DFT results

Q: What does LDA+U give for Fe on the Zn site (FeZn) in tetragonal CdO3Zn2 [I-4m2, tetragonal] (substituted fraction x = 1/10) (remark: doubtful: the moment doesn't fit the electron count, so bands are partly filled on this k-mesh)?
A: The total spin moment ms of the cell is 4.889 Bohr magnetons and the maximum atom-resolved spin moment is 4.024 Bohr magnetons.

Task: estimate the r2SCAN result for Ni on the Li site (NiLi) in a sheet of H2LiN (25% Ni doping) (remark: doubtful: the cell isn't fully relaxed).
Answer: total spin moment ms of the cell 1 Bohr magnetons and maximum atom-resolved spin moment 0.968 Bohr magnetons

Task: estimate the MVS result for Ba substituting for Fr in Fr2HCl [R-3m] (1 in 14) (remark: doubtful: the moment doesn't fit the electron count, so bands are partly filled on this k-mesh).
Answer: total spin moment ms of the cell 0.740 Bohr magnetons and maximum atom-resolved spin moment 0.020 Bohr magnetons

Q: What does r2SCAN give for Sb substituting for Bi in MoBiF6 [R-3] (1 in 4)?
A: The total spin moment ms of the cell is 12 Bohr magnetons and the maximum atom-resolved spin moment is 1.993 Bohr magnetons.

Q: What does MS-B86bl give for a neutral Al-on-Ge antisite defect (AlGe) (site 1 of 2) in monoclinic Al2Ge2O7 [P2_1/m, monoclinic] (44-atom simulation cell)?
A: The total spin moment ms of the cell is 1 Bohr magnetons and the maximum atom-resolved spin moment is 0.397 Bohr magnetons.

Q: What does r2SCAN give for trigonal Al2Cd9O24Zn13 [P3, trigonal] (distant dopant pair) (remark: doubtful: the moment doesn't fit the electron count, so bands are partly filled on this k-mesh)?
A: The total spin moment ms of the cell is 0.669 Bohr magnetons and the maximum atom-resolved spin moment is 0.034 Bohr magnetons.

Q: What does PBEsol give for Se on the N site (SeN) in pyrite-type N2Si (substituted fraction x = 1/16)?
A: The total spin moment ms of the cell is 1 Bohr magnetons and the maximum atom-resolved spin moment is 0.282 Bohr magnetons.

Task: estimate the revTPSS result for Sb on the Sn site (SbSn) in tetragonal O3SnTi (substituted fraction x = 1/8).
Answer: total spin moment ms of the cell 0.999 Bohr magnetons and maximum atom-resolved spin moment 0.137 Bohr magnetons